shorted metal-ferroelectric-metal structure of Pca2_1 Hf<sub>0.5</sub>Zr<sub>0.5</sub>O<sub>2</sub>(001) with Mo(110) as top and bottom electrodes, 8 cation planes thick, ordered alloy, bcc Mo strained to fit the film, abrupt single-domain model, polarization counted from cubic fluorite, with Y in place of all the outermost cations and 1/2 O removed for each outermost cation at its top interface, polarized toward the top interface, at the interface that the polarization points away from by r²SCAN+rVV10 (remark: not checked against measurements) => interfacial O–Mo contact density (O in the film, Mo in the electrode) 18.9 per nm², shortest distance from a film oxygen atom to an electrode molybdenum atom 2.08 Å, average O(film)–Mo(electrode) contact distance 2.19 Å, interfacial Zr–Mo contact density (Zr in the film, Mo in the electrode) 13.9 per nm², shortest distance from a film zirconium atom to an electrode molybdenum atom 2.93 Å, average Zr(film)–Mo(electrode) contact distance 3.39 Å
MoN/o-ZrO<sub>2</sub>/MoN stack in short circuit ((001)-oriented Pca2_1 film, Mo-terminated (0001) electrodes), 8 cation planes thick, NiAs-type MoN strained to fit the film, abrupt single-domain model, polarization counted from cubic fluorite, at the interface that the polarization points away from by r²SCAN+rVV10 (remark: not checked against measurements; the electrode is strained by up to 7.6%) => interfacial O–Mo contact density (O in the film, Mo in the electrode) 22.5 per nm², shortest distance from a film oxygen atom to an electrode molybdenum atom 2.15 Å, average O(film)–Mo(electrode) contact distance 2.20 Å, interfacial Zr–Mo contact density (Zr in the film, Mo in the electrode) 22.5 per nm², shortest distance from a film zirconium atom to an electrode molybdenum atom 2.96 Å, average Zr(film)–Mo(electrode) contact distance 3.44 Å